First-principles data

At the r²SCAN+D3(BJ) level, ordered Ge0.5SiSn0.5C [P3m1, No. 156] shows a DOS near E_F (about ±0.4 eV) of 0.117 states/eV per atom.
According to DFT (PBEsol), B_C (site 1 of 2) in TaC [P6_3mc, No. 186] (1 in every 16 substituted) has a DOS near E_F (about ±0.4 eV) of 0.360 states/eV per atom.
At the DFT (r2SCAN) level, LaPtInSi2 [Pmm2, No. 25] shows a DOS near E_F (about ±0.4 eV) of 0.310 states/eV per atom.
At the WC level, Au_Ag in Lu2AgTl [Fm-3m, No. 225] (25% Au substitution) shows a DOS near E_F (about ±0.4 eV) of 0.719 states/eV per atom.